Within r²SCAN, Y at the Si position (Y_Si) in beta-trisilicon tetranitride (P6_3/m) (q = -1) is found to have an average partial charge from Bader analysis of 4 nitrogen atoms 2.1 Å away from the defect center of -2.22 e, a Bader effective charge of an individual N atom at a distance of 2.8 Å from the defect center of -2.32 e, an average partial charge from Bader analysis of 3 silicon atoms 3.0 Å away from the defect center of 3.09 e, an average partial charge from Bader analysis of 2 silicon atoms 3.1 Å away from the defect center of 3.08 e, a Bader effective charge of an individual N atom at a distance of 3.2 Å from the defect center of -2.31 e and a Bader effective charge of an individual Si atom at a distance of 3.2 Å from the defect center of 3.09 e. Within r2SCAN on r2SCAN+rVV10 geometries, an N atom (bonded to H, C and N) of intact adsorbed benzotriazole on bare (100) face of TiN (adsorbed at a surface density of 0.86 × 10¹⁴ per cm²) is found to have a N Bader charge (ground state) of -0.88 e, a Bader charge on core-ionised N, counting the hole's positive charge of -0.99 e and a Bader electrons gained by the adsorbate upon core-hole creation (overestimates the charge transfer) of 0.92.